pristine W(110), reaction Hf(NMe2)4 → Hf(NMe2)3* + NMe2* (Hf(NMe2)4 = tetrakis(dimethylamido)hafnium) at a full inhibitor layer of pyridine (bound by pyridine → C5H4N* + ½ H2; 4.7 per nm²), less one molecule per cell,, 1.48 nm² supercell by optB88-vdW//r2SCAN+rVV10 (remark: not checked against measurements; the inhibitors move aside, over an unknown barrier) -> transition-state energy relative to the separated reactants 1.97 eV, surface reaction barrier starting from the adsorbed state 3.01 eV, shift of the transition-state energy by the inhibitor, inhibited less uninhibited surface, each at its best site 4.93 eV, energy change of reaction from isolated reactants to adsorbed products 0.63 eV
amorphous Al2O3 with 7.2 OH per nm², reaction O-H* + AlMe2(OiPr) → O-AlMe2* + iPrOH (AlMe2(OiPr) = isopropoxodimethylaluminium) at a full inhibitor layer of acetic acid (bound by AcOH + OH* → C2H3O2* + H2O; 5.4 per nm²), less one molecule per cell,, 1.11 nm² cell by HSE06-D3(BJ)//r2SCAN+rVV10 (remark: not checked against measurements; one patch of a glass that a learned potential made; the reference layer relaxed to a lower form; the slab has a lower form) -> transition-state energy relative to the separated reactants 0.08 eV, surface reaction barrier starting from the adsorbed state 1.69 eV, shift of the transition-state energy by the inhibitor, inhibited less uninhibited surface, each at its best site 2.49 eV, energy change of reaction from isolated reactants to adsorbed products -0.75 eV, E(separated products) − E(separated reactants) -0.72 eV
Si28B6P4O75 model of BPSG with three B and two P for every 14 Si, reaction Si-O + H2O → Si-OH + H-O of one molecule with one Si-O bond, attack on Si bonded to 4 O, cleaving one typical 1.64 Å bond to O that bridges 2 Si at 128° by rev-vdW-DF2 on r2SCAN+rVV10 geometries (remark: barely checked against measurements; the glass is a bond-switching model; probably about 0.2 eV too low, to judge by coupled cluster on molecules; a higher saddle may lie on the way) -> reaction barrier measured from the free molecule and the empty glass 1.17 eV, transition-state energy above the molecule's lowest state beside the bond 1.64 eV
pristine Ru(0001), reaction Ru(tmm)(CO)3 → C7H5O3Ru* + H* (by C-H scission; Ru(tmm)(CO)3 = tricarbonyl(trimethylenemethane)ruthenium) at a full inhibitor layer of 1-hexyne (bound by BuCCH → C6H9* + ½ H2; 6.3 per nm²), less one molecule per cell,, 1.57 nm² supercell by r2SCAN+rVV10 (remark: not checked against measurements) -> transition-state energy relative to the separated reactants 1.99 eV, surface reaction barrier starting from the adsorbed state 2.42 eV, shift of the transition-state energy by the inhibitor, inhibited less uninhibited surface, each at its best site 5.62 eV, energy change of reaction from isolated reactants to adsorbed products 1.73 eV
OH-terminated amorphous SiO2 (4.1 OH nm⁻²), reaction O-H* + ZrCl4 → O-ZrCl3* + HCl at a full inhibitor layer of (dimethylamino)trimethylsilane (bound by SiMe3(NMe2) + H* → SiC3H9* + C2H7N; 2.8 per nm²), less one molecule per cell,, 1.45 nm² supercell by ωB97M-V//r2SCAN+rVV10 (remark: not checked against measurements; one patch of a glass that a learned potential made; the slab has a lower form) -> transition-state energy relative to the separated reactants -0.24 eV, surface reaction barrier starting from the adsorbed state 0.82 eV, shift of the transition-state energy by the inhibitor, inhibited less uninhibited surface, each at its best site 0.45 eV, energy change of reaction from isolated reactants to adsorbed products -0.63 eV, E(separated products) − E(separated reactants) -0.17 eV
TiN (100), bare, reaction [CH3O]* + Mo(NtBu)2(NMe2)2 → NMe2* + [CH3O]Mo(NtBu)2(NMe2) (Mo(NtBu)2(NMe2)2 = bis(tert-butylimido)bis(dimethylamido)molybdenum) at a full inhibitor layer of trimethoxy(propyl)silane (bound by Si(nPr)(OMe)3 → SiC5H13O2* + CH3O*; 1.7 per nm²), 1.78 nm² supercell by optB88-vdW//r2SCAN+rVV10 (remark: not checked against measurements; a higher saddle may lie on the way; an unconfirmed saddle) -> transition-state energy relative to the separated reactants 0.94 eV
hydroxylated m-ZrO2(-111) slab carrying 4.5 bridging OH per nm², reaction Ru(tmm)(CO)3 → Ru(tmm)(CO)2* + CO (Ru(tmm)(CO)3 = tricarbonyl(trimethylenemethane)ruthenium) at a full inhibitor layer of butanethiol (bound by BuSH + OH* → C4H9S* + H2O; 3.0 per nm²), less one molecule per cell,, 1.33 nm² supercell by r2SCAN+rVV10 (remark: not checked against measurements; from a constrained structure, not a true saddle; the constraint may raise the top) -> transition-state energy relative to the separated reactants 0.93 eV, surface reaction barrier starting from the adsorbed state 1.89 eV, shift of the transition-state energy by the inhibitor, inhibited less uninhibited surface, each at its best site 0.23 eV
pristine Mo(110), reaction Mo(NtBu)2(NMe2)2 → Mo(NtBu)(NMe2)2* + NtBu* (Mo(NtBu)2(NMe2)2 = bis(tert-butylimido)bis(dimethylamido)molybdenum) at a full inhibitor layer of trimethoxy(propyl)silane (bound by Si(nPr)(OMe)3 → SiC5H13O2* + CH2O* + ½ H2; 2.0 per nm²), 1.54 nm² supercell by r2SCAN+rVV10 (remark: not checked against measurements; from a constrained structure, not a true saddle; its electronic state is in doubt) -> transition-state energy relative to the separated reactants 6.05 eV, surface reaction barrier starting from the adsorbed state 6.95 eV, shift of the transition-state energy by the inhibitor, inhibited less uninhibited surface, each at its best site 10.88 eV